{"formula": "zinc-blende gallium monophosphide", "sg": "F-43m, cubic", "case": "interstitial gallium, charge +2, spin 1/2, about Td symmetry, nucleus: P with 4 Ga at 2.35 to 2.36 Å, 9.74 Å from the atom with the most spin, mean of 12 alike", "xc": "r2SCAN on HSE06 geometries", "remark": "the isotropic part lacks core polarization", "isotropic ³¹P hyperfine coupling a [MHz]": 6.55, "axial ³¹P hyperfine coupling b (A∥ = a + 2b) [MHz]": 0.94}